First-principles data

Task: estimate the ωB97X-D3(BJ) result for gaseous MnBr3⁺ (sextet, rearranged, cation of: manganese tribromide).
Answer: Hirshfeld partial charge on manganese 0.55 e, lowest Hirshfeld (stockholder) charge at any one bromine centre -0.11 e, most positive Hirshfeld charge on a single Br atom 0.28 e, Hirshfeld spin density on Mn 4.70, lowest integrated spin density on a single Br atom (Hirshfeld partitioning) 0.06 and highest Br Hirshfeld spin population 0.18